Simulation summary

[r2SCAN+rVV10] amorphous SiO₂ with a surface concentration of 1.4 free –OH sites/nm², etch step (*O)3Si(OH) + H2O(g) → (*O)2Si(OH)2 + *OH (H2O breaking the Si-O back bond), Si site with initial Si-O bond lengths of 1.62, 1.63, 1.65 and 1.66 Å, cleavage of the 1.66 Å bond, 1.45 nm² surface cell (remark: not checked against measurements; one patch of a glass that a learned potential made; one site of one small amorphous model; the surface is metastable, as it has a lower form): pre-reaction adsorption energy (negative = favorable) = -0.78 eV, ΔE_rxn from isolated reactants to product = -1.78 eV
[HSE06-D3(BJ)//r2SCAN+rVV10] H-terminated Ge(110) (one H per surface Ge atom), etch step (*Ge)(*GeH)GeF2 + HF(g) → (*GeH)GeF3 + *GeH (HF breaking the Ge-Ge back bond; once the site has reacted with 1 HF), 1.36 nm² supercell (remark: not checked against measurements): pre-reaction adsorption energy (negative = favorable) = -0.36 eV, ΔE_rxn from isolated reactants to product = -0.44 eV
[HSE06-D3(BJ)//r2SCAN+rVV10] Si(100)-(2×1), with one Br on each dimer atom, etch step F2(g) → F (on a further Br) + F (on the site's neighbour Br), with the surface's Si-Br parted (the first reaction of F2 near the Si-Si back bond of (*Si)2SiBr2; once the site has reacted with 1 Br2), 1.18 nm² cell (remark: not checked against measurements; includes the strain of a crowded layer; one ligand starts as a bridge to another atom): pre-reaction adsorption energy (negative = favorable) = 0.16 eV, ΔE_rxn from isolated reactants to product = -1.70 eV